Simulation summary

When the (001) surface of SrTb2O4 (Pnma) is calculated with r²SCAN, the specific surface energy is 1.0 J/m². When the (001) surface of Sc7In3N2 (I4/mmm) is calculated with r²SCAN, the specific surface energy is 0.7 J/m². We ran r²SCAN on the (001) surface of Ce2CoSi2 (C2/m) and found that its specific surface energy is 1.0 J/m². We ran r²SCAN+rVV10 on the (211) face of ordered AlSb0.5P0.5 (I-42d, tetragonal) and found that its specific surface energy is 1.0 J/m². We ran r²SCAN+rVV10 on the (001) face of CuInSiTe4 (I-4, tetragonal) (remark: may be polar) and found that its specific surface energy is 0.6 J/m². When the (01-12) face of SmAgO2 (R-3m, rhombohedral) is calculated with r²SCAN, the specific surface energy is 0.7 J/m². We ran r²SCAN on the (110) face of KBaBO3 (C2/m, monoclinic) and found that its specific surface energy is 0.5 J/m². When the (120) face of NdFeO3 perovskite is calculated with r²SCAN+U, the specific surface energy is 1.5 J/m². When the (110) face of Ca2AgSi3 (Fmmm, orthorhombic) is calculated with r²SCAN, the specific surface energy is 1.0 J/m². We ran r²SCAN on the (230) face of Cu2ZnSiTeS3 (Pmn2_1, orthorhombic) (remark: perhaps lowered by a distortion) and found that its specific surface energy is 0.3 J/m². When the (110) face of Ba2ThS4 (Pbam, orthorhombic) is calculated with r²SCAN+rVV10, the specific surface energy is 0.7 J/m². We ran r²SCAN on the (001) surface of Ba2WO5 (Pnma) and found that its specific surface energy is 0.5 J/m².